Q: What does DFT (r2SCAN) give for Rb₂GeTeSe₂ (space group C2/m)?
A: The r2SCAN gap without the coupling is 1.39 eV.

Q: What does DFT (r2SCAN) give for Ti₆ZnIn₃ (space group P2₁/m)?
A: The electrons per atom (filled shells, In 5p) is 2.6 and the band centre from the Fermi level (filled shells, In 5p) is -2.81 eV.

Task: estimate the DFT (r2SCAN) result for Sr₅In₂Bi (space group I4/mcm).
Answer: energy of formation -0.65 eV per atom

Q: What does DFT (r2SCAN) give for Mg₁₄ZrCu (space group Amm2)?
A: The volume is 21.5 Å³ per atom.